- GeHfO4 in #187: PW91 (remark: doubtful) hole effective mass mh* harmonically averaged over directions 2.734 m_0
- Ti2SiO6 in C2: DFT-PBE (remark: doubtful) hole effective mass mh* harmonically averaged over directions 2.148 m_0